Calculated properties

Within transition-state theory on ωB97M-V//r²SCAN+rVV10 with a CCSD(T) cluster correction, the reaction Ge-H* + InMe3 → Ge-InMe2* + CH4 (ligand exchange on a hydrogen-ended surface) on Ge(111), with one H on each top Ge atom (A = 1.25 nm² per surface cell) (remark: not checked against measurements) is found to have a log10 of the rate in s⁻¹ per unoccupied site for gas-phase reactant at 1 Torr crossing the barrier at 100 °C of -9.8, a log10 of the rate in s⁻¹ per unoccupied site for gas-phase reactant at 1 Torr crossing the barrier at 200 °C of -7.7, a log10 of the rate in s⁻¹ per unoccupied site for gas-phase reactant at 1 Torr crossing the barrier at 300 °C of -6.4, a log10 of the rate in s⁻¹ per unoccupied site for gas-phase reactant at 1 Torr crossing the barrier at 400 °C of -5.4, a log10 of the rate constant in s⁻¹ from the adsorbed state at 100 °C of -3.2 and a log10 of the rate constant in s⁻¹ from the adsorbed state at 200 °C of 0.1.

The etch step (*O)3SiF + HCl(g) → (*O)2SiClF + *OH (HCl breaking the Si-O back bond; once the site has reacted with 1 HF) on bare siloxane-reconstructed α-quartz SiO2(0001) (simulation cell of 1.44 nm²) was studied in transition-state theory on HSE06-D3(BJ)//r²SCAN+rVV10 with a CCSD(T) cluster correction (remark: r2SCAN+rVV10 missed its lab check on barriers), where its log10 of the forward rate per vacant site (s⁻¹) from the gas at a reactant partial pressure of 1 Torr and 25 °C equals -21.9, its log10 of the forward rate per vacant site (s⁻¹) from the gas at a reactant partial pressure of 1 Torr and 250 °C equals -11.6, its log10 of the forward rate per vacant site (s⁻¹) from the gas at a reactant partial pressure of 1 Torr and 600 °C equals -6.0, its log10 of the rate constant in s⁻¹ for reaction from the adsorbed state at 25 °C equals -16.4 and its log10 of the rate constant in s⁻¹ for reaction from the adsorbed state at 250 °C equals -4.7.

Within transition-state theory on rev-vdW-DF2//r²SCAN+rVV10, the etch step Cl2(g) → Cl (held as an anion, near the surface but with no covalent bond to it) + Cl (on the site's neighbour Si), with the surface's Si-Si parted, and Si-H formed (the first reaction of Cl2 near the Si-Si chain bond of (*Si)(*SiH)2SiH) on H-terminated Si(110) (one H per surface Si atom) (simulation cell of 1.25 nm²) (remark: r2SCAN+rVV10 missed its lab check on barriers; a lower path may exist; another bond may react more easily; the path was followed in a higher electronic state) is found to have a log10 of the forward rate per vacant site (s⁻¹) from the gas at a reactant partial pressure of 1 Torr and 25 °C of -4.1, a log10 of the forward rate per vacant site (s⁻¹) from the gas at a reactant partial pressure of 1 Torr and 250 °C of -0.8, a log10 of the forward rate per vacant site (s⁻¹) from the gas at a reactant partial pressure of 1 Torr and 600 °C of 1.1, a log10 of the rate constant in s⁻¹ for reaction from the adsorbed state at 25 °C of 2.4 and a log10 of the rate constant in s⁻¹ for reaction from the adsorbed state at 250 °C of 6.9.

The etch step (*N)SiF3 + Cl(g) → *N• + SiClF3(g) (Cl• breaking the last Si-N back bond, from the Si side; once the site has reacted with 2 HF) on β-Si3N4(0001) surface terminated with 6.0 F and 6.0 NH per nm² (surface area of 1.50 nm² per cell) was studied in transition-state theory on HSE06-D3(BJ)//r²SCAN+rVV10 with a CCSD(T) cluster correction (remark: this method missed its lab check on barriers; semilocal DFT tends to lower or remove radicals' barriers; without the halogen atom's spin-orbit coupling), where its base-10 logarithm of the forward rate per unoccupied site in s⁻¹, from the gas at 1 Torr, 25 °C equals -6.7, its base-10 logarithm of the forward rate per unoccupied site in s⁻¹, from the gas at 1 Torr, 250 °C equals -2.3 and its base-10 logarithm of the forward rate per unoccupied site in s⁻¹, from the gas at 1 Torr, 600 °C equals 0.1.